DFT results

| formula | space group | functional | formation energy per atom [eV per atom] |
|---|---|---|---|
| tetragonal BiCuOTe | P4/nmm | r2SCAN+rVV10 | -0.64 |
| Cu2HgIn2S5 | Cm | r²SCAN | -0.55 |
| tetragonal HoCo₂Si₂ | I4/mmm | r²SCAN | -0.77 |
| orthorhombic LaAgSi$_{2}$ | Cmcm | PBEsol | -0.62 |
| orthorhombic FeAl$_{6}$ | Cmcm | r²SCAN | -0.13 |
| cubic Pm$_{2}$InTe | Fm-3m | r²SCAN | -0.80 |
| Mn28Ni | I-43m | r²SCAN | 0.06 |
| orthorhombic Zr$_{4}$Ni$_{3}$Rh | Pmm2 | r²SCAN | -0.55 |
| Ba4Rh | Cmmm | r2SCAN+rVV10 | -0.17 |
| SrCaB5O9Cl·H2O | P1 | HSE06 | -2.51 |
| rhombohedral SbAsTeSe$_{2}$ | R3m | r2SCAN+D4 | -0.16 |
| orthorhombic CuSbS$_{3}$ | Pnma | HSE06 | -0.18 |
| cubic Ca$_{4}$B$_{6}$O$_{13}$ | I-43m | HSE06 | -2.78 |
| SrPbSiO4 | P212121 | r²SCAN | -2.70 |
| Tb2Ir2Ga | C2/c | r²SCAN | -0.97 |
| cubic BaAuGa | P2$_{1}$3 | r2SCAN+rVV10 | -0.72 |